First-principles data

compound & symmetry & case & method & remark & result & observed \\
\hline
HgGaSbTe & R3m, No. 160 & - & SG4 & - & bulk modulus B 46 GPa & - \\
cobalt gallium carbide (Co$_{5}$GaC$_{2}$) & Immm, No. 71 & - & r2SCAN meta-GGA & doubtful: it relaxed to a cell whose proportions differ from the given one's by over 8% & total magnetic moment per atom 0.00 Bohr magnetons per atom & - \\
Hg$_{2}$CdSTe$_{2}$ & I$\bar{4}$m2, No. 119 & - & HSE12 & - & calculated direct gap E$_{g}$,dir 0.802 eV & - \\
CoPtFe$_{6}$ intermetallic & P$\bar{6}$m2, No. 187 & - & HSEsol & not the ground state & total magnetic moment per atom 2.57 Bohr magnetons per atom & - \\
15R-silicon carbide & - & ε_[1$\bar{1}$00] = +1.6%, uniaxial & mBJ & - & reciprocal of the direction-averaged inverse hole effective mass 0.697 mₑ & unstrained SiC (phase not stated): hole mass = 1 m_e (mean value) \\
FeGe2 & I4/mcm & -0.75% uniaxial strain along [001] & PET-OMat-S (machine-learned potential) & - & atomic volume 14.5 Å³ per atom & - \\
MnBSbO & Pmc2$_{1}$, No. 26 & - & DFT (PBEsol) & - & atomic volume 15.7 Å³ per atom & - \\
MgV$_{4}$Co$_{5}$ intermetallic & P4/mmm, No. 123 & - & r2SCAN meta-GGA & - & reflectance at 589 nm 56.21 % & - \\
SrAlBi$_{2}$ intermetallic & P4/mmm, No. 123 & - & DFT-LDA & - & D(E) averaged from about 0.2 eV below to about 0.2 eV above E$_{F}$ 0.399 states/eV per atom; mean Fermi velocity ⟨v$_{F}$⟩ 8.484 10⁵ m/s & - \\
barium bismuth oxide (Ba$_{3}$Bi$_{2}$O$_{7}$) & I4/mmm, No. 139 & biaxially strained by +2% in the (001) plane & r2SCAN meta-GGA & - & D(E) averaged from about 0.4 eV below to about 0.4 eV above E$_{F}$ 0.141 states/eV per atom; ΔE vs. the undeformed cell 7.967 meV atom⁻¹; direction-averaged in-plane stress σ$_{ip}$ (positive for tension) 3.611 GPa & - \\
copper gallium telluride (CuGa$_{2}$Te$_{4}$) & Fmm2, No. 42 & - & HSE06 hybrid DFT & - & calculated band gap E$_{g}$ 0.00 eV & - \\
Pt2CuSi & Fmmm & - & PET-OMat-S (machine-learned potential) & - & lowest q = 0 optical phonon frequency ν$_{opt}$ (minus sign if imaginary) 17.32 cm^-1 & - \\
Ni2PdSn2 & P3m1 & - & DFT-LDA & - & D(E) averaged from about 0.2 eV below to about 0.2 eV above E$_{F}$ 0.456 states/eV per atom & - \\
HgFeRh$_{4}$Al$_{2}$ intermetallic & P4/mmm, No. 123 & - & MACE-MPA-0 (machine-learned potential) & - & second-order elastic constant C$_{44}$ 91.28 GPa; isotropic Poisson ratio (VRH) 0.347; isotropic aggregate V$_{P}$ 5.176 km s⁻¹; polycrystalline transverse sound velocity 2.504 km s⁻¹; θ$_{D}$ from the mean sound velocity 342.1 K & - \\
As2SSe2 & C2/m & at 0.5 GPa & r2SCAN+D3(BJ) & - & atomic volume 23.0 Å³ per atom & - \\
GaAl$_{2}$PAs$_{2}$ & Imm2, No. 44 & biaxially strained by -1% in the (100) plane & r2SCAN meta-GGA & - & atomic volume 21.7 Å³ per atom & - \\